DFT results

| Crystal | Symmetry | Case | Functional | Remark | Result |
|---|---|---|---|---|---|
| ordered Hf$_{0.5}$Zr$_{0.5}$O$_{2}$ | Pc | complex of a N dopant on an O site and a Ta dopant on a Hf site, polar orthorhombic phase, Hf and Zr in alternate (001) planes, charge -1, spin 1/2, on the O site with 2 Hf and 2 Zr at a mean 2.19 Å, about C1 symmetry, nucleus: Zr with 6 O at 2.07 to 2.28 Å and 1 N at 2.09 Å, 3.42 Å from the atom with the most spin | DD-PBE0 on HSE06 geometries | not checked against measurements | quadrupole interaction constant eQV_zz/h for zirconium-91 28.6 MHz |
| atomic N on the Sc-terminated ScSi(010) surface | - | axes c < a < b, the most weakly bound atom of an adsorbed layer of 5.2 N atoms/nm² (3 per cell), with the others left on the surface, most stable site | rev-vdW-DF2 | - | N z-coordinate relative to the top atoms of the clean slab (positive towards vacuum) 0.88 angstrom; shortest N–Si distance 1.76 angstrom; shortest N–Sc distance 2.14 angstrom; nearest-neighbor N–N distance between this atom and the rest of the layer 3.26 angstrom; N Bader charge -1.80 e |
| hydroxylated monoclinic ZrO2(-111), with 4.5 bridging OH per nm² | - | Si atom (bonded to 3 H and N; one of 2 alike) of intact adsorbed trisilylamine, coverage 0.75 per nm² | PBEsol ΔSCF on r2SCAN+rVV10 geometries | its lab check passed, but had no case like this | Si 2p3/2 binding energy (referenced to the vacuum level of the adsorbate-free surface, calibrated to one measured line) 105.47 eV |
| Si-Si + S complex at a regular bond near the Si$_{4}$O$_{5}$N$_{2}$/Si(001) interface | - | distance from interface 2 into the amorphous Si$_{4}$O$_{5}$N$_{2}$: 0.1 Å | DFT-HSE06 | one site in one model; the passivant doesn't stay bonded at the defect | total spin magnetization in charge state 0 0.00 μB; distance from the S atom to its nearest bonded neighbor, Si, in the 0 charge state 2.135 angstrom; partial charge of the sulfur atom from intrinsic atomic orbitals, charge state 0 -0.44 e |
| reactant complex of the gas-phase oxidative addition Ru(PhEt) + SiHCl3 → RuH(SiCl3)(PhEt) | - | triplet; PhEt: ethylbenzene | ωB97X-V | - | Hirshfeld group charge Q of the atoms originating from the first reactant 0.02 e; N$_{α}$ − N$_{β}$ on the first reactant fragment 2.00 |
| rutile GeO$_{2}$ | P4$_{2}$/mnm | vanadium dopant on a Ge site, charge -1, spin 1, about D2h symmetry, nucleus: Ge with 6 O at 1.84 to 1.92 Å, 3.44 Å from the atom with the most spin, mean of 4 alike | r2SCAN on HSE06 geometries | the isotropic part lacks core polarization | ⁷³Ge isotropic HF parameter a -5.91 MHz; ⁷³Ge axial hyperfine parameter b (defined by A∥ = a + 2b) -0.16 MHz |
| Ga dangling-bond centre with two As and one O neighbours near the interface of Al$_{2}$O$_{3}$ and cation-terminated In$_{0.5}$Ga$_{0.5}$As(001) | - | 0.5 Å into the In0.5Ga0.5As from interface 2, the lower cation-terminated (001) face of In0.5Ga0.5As against Al2O3, total charge 0, reaction: Ga-H → bare Ga + H on a nearby anion | HISS | one path at one site in one model; the products have a lower arrangement; not checked against measurements | reverse activation energy 0.41 eV; reaction energy, ΔE 1.03 eV |
| the gas-phase protolysis Ir(hfac)(CO)2 + HI → IrI(CO)2 + Hhfac | - | Hhfac: hexafluoroacetylacetone (enol), hfac: hexafluoroacetylacetonate | PBE0-D3(BJ)//ωB97X-D3(BJ) | the same calculation in ωB97M-V missed its lab check on activation energies; a far lower saddle may exist | enthalpy change at 298 K from the separated reactants to the singlet activated complex of step 1 of 2 17.3 kJ/mol |
| 3C-SiC | - | Cu dopant on a C site, uncharged, 3 unpaired e⁻ | DFT-r2SCAN | - | distance of the copper atom from its nominal lattice position 0.00 angstrom |
| amorphous SiO$_{2}$ surface with an OH density of 4.1 nm⁻² | - | etch step (*O)3Si(OH) + HF(g) + H2O(g) → (*O)2SiF(OH) + *OH + H2O(g) (HF breaking the Si-O back bond, with H2O as the proton's relay), initial d(Si–O) = 1.60, 1.63, 1.64, 1.64 Å at one Si site, 1.45 nm² supercell | r2SCAN+rVV10 | one patch of a glass that a learned potential made; one site of one small amorphous model; the surface is metastable, as it has a lower form | r(Si–F) for the newly formed bond, product 1.58 angstrom; r(O–H) for the newly formed bond, product 0.96 angstrom |
| Ni$_{2}$Si | Pnma | Ar in an interstitial position, another low site, Ar takes a site of Si and pushes that atom out, Ar next to 10 Ni and 1 Si, host Si/Ni displaced off the lattice sites, 0.21 Å from the nearest ideal Si site | DFT-r2SCAN | - | lowest of the three local vibrational mode energies of Ar (host atoms fixed) 26 meV; ħω_2 of Ar in the frozen host (ω$_{1}$ ≤ ω$_{2}$ ≤ ω$_{3}$) 27 meV; energy of the highest of the three local vibrational modes of Ar in a frozen host lattice 30 meV |
| amorphous indium gallium oxide with an atomic In:Ga ratio of 1:2 | - | O atom (bonded to 1 In and 2 Ga; 3.00 Å from the defect) at interstitial H (charge +1; as a hydroxyl; nearest metals Ga at 2.3 Å, Ga at 2.4 Å, In at 2.5 Å, Ga at 3.0 Å and In at 3.0 Å) | DFT-r2SCAN | not checked against measurements; a learned potential made the glass; without the cell's charged background, about 0.2 eV higher per unit of positive charge; with the core hole its sign may differ | initial-state ΔBE(O 1s) vs. the O mean in the defect-free film 0.25 eV; ΔE$_{B}$(O 1s, initial state) with respect to the same site in the defect-free cell -0.19 eV |